DFT results

When the gas-phase reaction Mo(Me-amd)3 + H2 → MoH(Me-amd)2 + HMe-amd (Me-amd: N,N'-dimethylacetamidinato) is calculated with PBE0-D3(BJ) (remark: not checked against measurements), the molar reaction entropy Δ_rS_m at 298 K and 1 bar is 70 J/(mol K).
We ran rev-vdW-DF2 on the reaction CH3OH* → CH2OH* + H* on Rh(111) precovered with 1.3 acac per nm² (1.57 nm² cell, acac: acetylacetonate) (remark: this method missed its lab check on clean surfaces' barriers) and found that its Ea from the adsorbed reactant is 0.64 eV and its reverse reaction barrier with respect to separately adsorbed products is 0.61 eV.